*Ti(NH)I + *H → *Ti(NH) + *HI on the mixed N/Ti-terminated TiN(100) surface
functional: harmonic transition-state theory on r²SCAN+rVV10//rev-vdW-DF2
remark: the same calculation in rev-vdW-DF2 missed its lab check on barriers; no saddle, and the path may rise further
log10 of the forward rate constant in s⁻¹ (200 °C, per site at unit coverages): -18.2
log10 of the forward rate constant in s⁻¹ (300 °C, per site at unit coverages): -12.4
log10 of the forward rate constant in s⁻¹ (400 °C, per site at unit coverages): -8.4
log10 of the backward rate constant in s⁻¹ (300 °C, per site at unit coverages): 13.1

reaction RhH(CO)<sub>4</sub>(g) + Si<sub>2</sub>H<sub>6</sub>(g) → Rh(SiH<sub>3</sub>)(CO)<sub>4</sub>(g) + SiH<sub>4</sub>(g)
functional: r²SCAN-D4//ωB97X-D3(BJ)
remark: not checked against measurements
reaction enthalpy at 298 K: -41.5 kJ/mol

the third transition state in the aqueous cleavage of the Si-N bond of SiH2(NH2)-NHSiH3 (a cluster model of hydrogen-rich nitride or polysilazane) by F⁻, 3 further explicit waters, etchant at 1 mol/L, associative path; at this point: Si-O forms
functional: ωB97M-V/SMD//B3LYP-D4
Si-N Wiberg bond order (bond to the leaving group): 0.67
intrinsic atomic orbital charge on the central Si: 1.31 e
intrinsic atomic orbital charge on the leaving N: -1.20 e
Si-O Wiberg bond order (forming bond): 0.20

an O vacancy with added 2 F near the interface of amorphous Al2O3 on amorphous InGaZnO4, 0.4 Å into the amorphous Al2O3 from interface 2
functional: HSE06 hybrid DFT
remark: one site in one model; shallow levels aren't counted; includes a wider rearrangement of the stack
stable charge across the gap of amorphous InGaZnO4: 0.00 e

Ge(110) surface with H termination, reaction H* + H* → H2(g) (recombinative desorption) at two bonded surface atoms (Ge-H and Sn-H), slab model with a 1.36 nm² lateral cell
functional: r²SCAN+rVV10
remark: the surface rearranged as it relaxed
H-H distance at the transition state (a bond that the reaction forms): 1.19 Å
Ge-H distance at the transition state (a bond that the reaction breaks): 1.67 Å
Sn-H distance at the transition state (a bond that the reaction breaks): 2.37 Å
lower bound on the transition state's imaginary frequency: 1205 cm-1

the first transition state in the aqueous cleavage of the Si-O bond of SiF3-OSi(CH3)3 (a cluster model of a silylated oxide or low-k film) by water (helped by H3PO4), 3 further explicit waters, etchant at 1 mol/L, associative path; at this point: Si-O forms
functional: B3LYP-D4/C-PCM
Si-O distance (bond to the leaving group): 1.613 Å
magnitude of the imaginary frequency: 156 cm-1
Si-O distance (forming bond): 2.276 Å
angle between the forming bond and the bond to the leaving group: 84 degrees

cubic boron arsenide (BAs) in F-43m, No. 216, slip by 1/2[110] on (001), glide plane in the 1.20 Å interlayer gap
functional: r2SCAN meta-GGA
remark: not checked against measurements
unstable stacking fault energy (relaxed only along the normal): 5020 mJ/m²
fraction of the slip at the energy's maximum (relaxed only along the normal): 0.5
greatest restoring stress (relaxed only along the normal): 58.90 GPa

the reaction Mo(NH2)(PF3)3* → Mo(NH)(PF3)3* + H* on Mo/N-terminated β-Mo2N(001)
functional: harmonic transition-state theory on rev-vdW-DF2
remark: this method missed its lab check on barriers
log10 of the forward rate constant in s⁻¹ (200 °C): -1.4
log10 of the forward rate constant in s⁻¹ (300 °C): 1.1
log10 of the forward rate constant in s⁻¹ (400 °C): 2.9
log10 of the backward rate constant in s⁻¹ (300 °C, per site at unit coverages): 2.6

carbon-doped oxide (SiCOH) with one CH3 per Si (amorphous Si<sub>22</sub>C<sub>22</sub>O<sub>33</sub>H<sub>66</sub> model), one triplet O2 molecule, at rest in the lowest-energy site of one cell, centered 2.45 Å from the nearest atom of the pristine glass, shortest contact O–H 2.72 Å
functional: r²SCAN+rVV10
remark: the glass is a bond-switching model; the search can miss sites where the gas takes an electron or reacts
Bader charge of the molecule: -0.03 e
share of the free molecule's spin that stays on it: 0.99
bond length in the molecule: 1.224 Å
largest displacement of an atom of the glass: 0.28 Å
strain energy of the glass: 0.02 eV

(111) surface of silicon with one H atop every top-layer Si atom, etch step H2O2(g) → OH (on its neighbour Si) + OH (on the site's own Si), with the surface's Si-Si (the named bond) parted, which frees SiF3(OH) (the first reaction of H2O2 near the Si-Si back bond of (*Si)SiF3; once the site has reacted with 2 HF), periodic surface cell, 1.15 nm² in area
functional: transition-state theory on RPBE//r²SCAN+rVV10
remark: r2SCAN+rVV10 missed its lab check on barriers; another bond may react more easily
log10 of the rate of crossing the barrier in s⁻¹ (from the gas at 1 Torr, per free site, 25 °C): -15.2
log10 of the rate of crossing the barrier in s⁻¹ (from the gas at 1 Torr, per free site, 250 °C): -7.9
log10 of the rate of crossing the barrier in s⁻¹ (from the gas at 1 Torr, per free site, 600 °C): -3.7

adsorbed CH<sub>3</sub>CH<sub>2</sub>CHC on Al/Rh-terminated RhAl(110)
functional: rev-vdW-DF2
net Bader charge on the adsorbate: -0.65 e
work function change on adsorption (one adsorbate per 1.01 nm²): -0.52 eV
highest harmonic wavenumber of the adsorbate: 3012 cm-1

the gas-phase dissociative electron attachment e⁻ + RuF2Cl → RuFCl + F⁻
functional: PBE0-D3(BJ)//ωB97X-D3(BJ)
remark: not checked against measurements
thermochemical threshold energy at 0 K: 0.14 eV

180°-twisted (antiparallel) SnS<sub>2</sub> bilayer whose stacking slides from AbC AcB to AbC BaC, stacking notation starts at the bottom, capitals mark anions
functional: HSE06-D3(BJ) on r²SCAN+rVV10 geometries
remark: not checked against measurements
change in the electrostatic potential step (vacuum above minus below): -11.3 mV
switchable 2D polarization (half the magnitude of the change in the vertical dipole per area): 0.050 pC/m

AbBcA BaCcB configuration of double-layer Ga<sub>2</sub>S<sub>3</sub> (α-In<sub>2</sub>Se<sub>3</sub> structure type, outer cations tetrahedral, inner cations octahedral), stacking notation starts at the bottom, capitals mark anions
functional: optB86b-vdW
remark: not checked against measurements
electrostatic potential step (vacuum above minus below): 33.8 mV
interlayer shear mode of rigid layers: 16.1 cm-1
interlayer breathing mode of rigid layers: 28.8 cm-1
mean electrostatic potential at the upper layer's atoms minus the lower's: 31.2 mV

parallel bilayer of GaSe-type AlTe on InSe in AbbA CaaC stacking, site order bottom to top, uppercase = anion, coherently strained layers
functional: optB86b-vdW
remark: not checked against measurements
theoretical band gap: 1.02 eV

In,Ta-codoped polar orthorhombic HfO<sub>2</sub> (Pca2₁) with 12.5% In and 12.5% Ta on the cation sites, fully relaxed (zero stress), one Hf<sub>24</sub>In<sub>4</sub>Ta<sub>4</sub>O<sub>64</sub> SQS realization, single ferroelectric domain, Voigt axes 1 ∥ long lattice vector and 3 ∥ P counted from fluorite
functional: DFT (PBEsol)
remark: not checked against measurements
elastic constant C11: 337 GPa
elastic constant C22: 379 GPa
elastic constant C33: 368 GPa
elastic constant C23: 128 GPa
elastic constant C13: 100 GPa
elastic constant C12: 136 GPa

amorphous In-Zn-O with In:Zn = 1:1, O atom (bonded to 3 In and 2 Zn; to 2 In and 2 Zn without the defect; 3.83 Å from the defect) at an O vacancy (charge +2; the missing O was bonded to 3 In and 1 Zn; nearest metals Zn at 2.1 Å, In at 2.2 Å, In at 2.5 Å, In at 2.7 Å and Zn at 3.4 Å)
functional: r2SCAN meta-GGA
remark: not checked against measurements; a learned potential made the glass; without the cell's charged background, about 0.2 eV higher per unit of positive charge; with the core hole its sign may differ
initial-state O 1s binding-energy shift (relative to its element's mean in the defect-free film): -0.12 eV
initial-state O 1s binding-energy shift (relative to the same atom without the defect): 0.18 eV

the second transition state in the aqueous cleavage of the Si-C bond of Si(OSiH3)3-CH3 (a cluster model of a low-k organosilicate) by NH2O⁻, 3 further explicit waters, etchant at 1 mol/L, associative path; at this point: Si-O forms
functional: B3LYP-D4/C-PCM
Si-C distance (bond to the leaving group): 1.903 Å
magnitude of the imaginary frequency: 96 cm-1
Si-O distance (forming bond): 2.397 Å
angle between the forming bond and the bond to the leaving group: 179 degrees

cubic tungsten (W) in Im-3m, No. 229, Mo<sub>W</sub> center
functional: r²SCAN + defect scattering theory
remark: spin-orbit coupling would change it
residual resistivity in the dilute limit: 0.066 μΩ cm per at.%

the reaction SiH3Cl* → SiH3* + Cl* on Ni-terminated δ-Ni2Si(100) (axes b < a < c)
functional: harmonic transition-state theory on rev-vdW-DF2
remark: this method missed its lab check on barriers; the barrier may be too low, as DFT didn't follow the whole path; it probably has a faster way to split
log10 of the forward rate constant in s⁻¹ (200 °C): 6.5
log10 of the forward rate constant in s⁻¹ (300 °C): 7.6
log10 of the forward rate constant in s⁻¹ (400 °C): 8.4
log10 of the backward rate constant in s⁻¹ (300 °C, per site at unit coverages): 2.9
log10 of the reaction probability per collision from the gas (300 °C): 0.0

CH<sub>3</sub>CH<sub>2</sub>CH<sub>2</sub>* → CH<sub>3</sub>CH<sub>2</sub>CH* + H* on Rh(111)
functional: rev-vdW-DF2
remark: this method missed its lab check
activation barrier from the adsorbed reactant: 0.23 eV

perovskite SrTiO<sub>3</sub> with 1 Ga and 1 Ta both substituting for Ti per 8 formula units, lowest arrangement found, stress-free, space group R3
functional: r²SCAN+rVV10
remark: not checked against measurements
theoretical band gap: 2.38 eV

tetragonal Al<sub>3</sub>Hf in I4/mmm, No. 139, N<sub>i</sub> center, D0₂₂ phase
functional: PBEsol + defect scattering theory
remark: not checked against measurements
residual resistivity in the dilute limit (averaged over directions): 10.0 μΩ cm per at.%

reaction BH(PH<sub>3</sub>)(g) + e⁻ → B(PH<sub>3</sub>)⁺(g) + H(g) + 2e⁻
functional: B2GP-PLYP-D3(BJ)//ωB97X-D3(BJ)
remark: not checked against measurements
thermochemical threshold energy at 0 K: 10.70 eV

WI on tetragonal WSi<sub>2</sub>(112) with Si termination
functional: rev-vdW-DF2
remark: this method missed its lab check
formation energy (against W(s), HI(g) and H2(g)): -1.17 eV

reaction SiO* → O* + Si* on Ru/Si-terminated CsCl-type RuSi(110)
functional: optB88-vdW//rev-vdW-DF2
remark: not checked against measurements; a pose that displaces a surface atom is lower
reaction energy (each species adsorbed separately): 0.37 eV

transition state of the gas-phase reaction Al(CH3CH(CH3)O)(CH3)2 + SiCl(OSiH3)3 → Al(CH3)2Cl + Si(OSiH3)3(OCH(CH3)2), singlet path; second reactant: a molecular model of a chloride; surface modeled: silica
functional: ωB97X-D3(BJ)
magnitude of the imaginary frequency: 102 cm-1
total Hirshfeld charge on the first reactant's atoms: -0.07 e

gas-phase electron-impact dissociative ionization MoO(NH<sub>2</sub>) + e⁻ → NH<sub>2</sub>⁺ + MoO + 2e⁻
functional: ωB97M-V//ωB97X-D3(BJ)
remark: not checked against measurements
thermochemical threshold energy at 0 K: 15.12 eV

3C-silicon carbide, Zr<sub>Si</sub> center, charge state q = 0
functional: DFT (PBEsol)
remark: from a small supercell, whose images affect the defect strongly
distance from Zr to C (the 4 nearest C): 2.10 Å
stretching force constant between Zr and C (the 4 nearest C): 13.9 eV/Å²

RuF(CO)2 + F⁺ + 2e⁻ channel in the electron ionization of gas-phase RuF2(CO)2
functional: r²SCAN-D4//ωB97X-D3(BJ)
remark: not checked against measurements; a ground state's spin is unsure
thermochemical threshold energy at 0 K: 20.99 eV

atomic H adsorbed on Co/Si-terminated CoSi(100) precovered with 3.8 CO per nm², slab area 1.56 × 10⁻¹⁴ cm² per cell
functional: rev-vdW-DF2
shortest bond from adsorbate H to surface Co: 1.50 Å

gaseous Sn(OtBu), name: (tert-butoxo)tin
functional: B2GP-PLYP-D3(BJ)//ωB97X-D3(BJ)
remark: not checked against measurements
vertical ionization energy: 6.39 eV
adiabatic ionization energy: 6.14 eV
vertical electron affinity: 0.69 eV
adiabatic electron affinity: 0.85 eV
anion vertical detachment energy: 0.93 eV